DFT results

DFT (r2SCAN) run on Pd₅Ag (#65) finished: plasma frequency = 5.29 eV, rms Fermi velocity = 3.67 ×10⁵ m/s, resistivity times mean free path = 8.37 ×10⁻¹⁶ Ω m², lowest plasma frequency = 5.06 eV, highest plasma frequency = 5.49 eV, resistivity times mean free path along best axis = 7.57 ×10⁻¹⁶ Ω m²